* a Σ5(210) grain boundary in Cu with C in hole 1: PET-MAD (a learned potential) energy of segregation per defect -0.554 eV, interfacial energy of the grain boundary 0.35 J m-2, excess volume ΔV/A 0.466 Å
* Sb replacing Si in atomic layer 5 of the interface between amorphous Ti0.50(Si,Ge)0.50 and Si0.5Ge0.5 (site 1, coordinated to 1 Ge and 3 Si, wide sample 2): a tunnelling model on HSE06 with spin–orbit coupling log10(ρc [Ω·cm²]) -9.16
* Ge hopping along O-Zn(for Si⁴⁺)-O at a Si(001)/SiO2 interface, model A (around 8: Si-O-Si 134° and 125°): PET-MAD (a learned potential) form. energy w.r.t. the atom in c-Si -1.92 eV, migration barrier E_m 0 eV
* substitutional Se on Ge site 7 (3 Ti, 2 Ge and 1 Si neighbors) in plane 1 of the amorphous Ti0.50(Si,Ge)0.50/Si0.5Ge0.5 contact (wide sample 3): a tunnelling model on r²SCAN (VASP, unrelaxed) log10(ρc [Ω·cm²]) -9.09
* Σ5(210) boundary in rhodium containing a tight-site vacancy and silicon in interstice 1: PET-MAD (a learned potential) energy of segregation per defect -1.12 eV, excess volume ΔV/A 1.20 Å
* oxygen on the (111) face of platinum subjected to +1% strain: BEEF-vdW (Quantum ESPRESSO) O adsorption energy at 1/4 ML coverage -1.14 eV, differential O adsorption energy from 1/4 to 1/2 ML -0.658 eV, Δφ(θ = 1/4 ML) 0.20 eV, perpendicular stretch frequency ν_⊥ of O adatoms at 1/4 ML 415 cm^-1
* oxygen on a monolayer of W on Au(111): PET-MAD (a learned potential) O adsorption energy at 1/4 ML coverage -5.70 eV, differential O adsorption energy from 1/4 to 1/2 ML -5.80 eV, oxygen adsorption energy for the coverage step from 1/2 to 1 ML -4.84 eV, perpendicular stretch frequency ν_⊥ of O adatoms at 1/4 ML 448 cm^-1
* a (11-23) grain boundary in Ru, second form, with its roomy atom taken out and its tight atom taken out: DFT (r2SCAN) energy of segregation per defect -1.58 eV, interfacial energy of the grain boundary 3.50 J m-2, excess volume ΔV/A 0.681 Å, specific resistance 0.8043 fΩ m²
* Σ3(111) twin boundary in Ir with O occupying interstitial position 2: PET-MAD (a learned potential, grain ang: 18, relaxed ang: 12) energy of segregation per defect -1.57 eV, interfacial energy of the grain boundary -3.88 J m-2, excess volume ΔV/A 1.24 Å
* P for Ge in the film (site 2, with 4 Ti, 1 Ge and 1 Si as neighbours) at a contact of amorphous Ti0.62(Si,Ge)0.38 on Si0.5Ge0.5, sample 2: r²SCAN (VASP, relaxed) energy of segregation from the bulk -1.63 eV, electron SBH shift -0.0897 eV, volume expansion caused by the dopant -8.73 Å3
* indium dopant replacing silicon at site 2 of plane 1, next to 1 Ti, 2 Ge and 2 Si atoms, at the interface between Si0.5Ge0.5 and amorphous Ti0.33(Si,Ge)0.67 (sample 2): DFT (r2SCAN) volume expansion caused by the dopant 7.65 Å3, residual energy E_res after removing the dopant 0.00073 eV, abs(ΔV) remaining after removal of the dopant 0.12 Å3
* Sn for Si in plane 2 (site 2, with 1 Zr and 4 Si as neighbours) at a contact of amorphous Zr0.50Si0.50 on Si, sample 2: HSE06 with spin–orbit coupling energy of segregation from the bulk -0.305 eV, electron SBH shift 0.0158 eV
* oxygen on Ni(111): RPA (GPAW) O adsorption energy at 1/4 ML coverage -1.78 eV
* P diffusion along the Si³⁺-Si³⁺-O path at the Si(001)/SiO2 interface (model B, entry 2, Si-Si bond length 2.26 Å, Si-O-Si bond angle 125°): PET-MAD (a learned potential) form. energy w.r.t. the atom in c-Si 4.18 eV, total-energy change for the migration step 0.118 eV
* Se for Si in plane 1 (site 1, with 1 Co and 3 Si as neighbours) at a contact of amorphous Co0.50Si0.50 on Si, sample 2: a tunnelling model on r²SCAN (VASP, relaxed) log10(ρc [Ω·cm²]) -9.28
* oxygen on Ag(111) at +2% strain: BEEF-vdW (VASP) O adsorption energy at 1/4 ML coverage -0.284 eV, Δφ(θ = 1/4 ML) 1.21 eV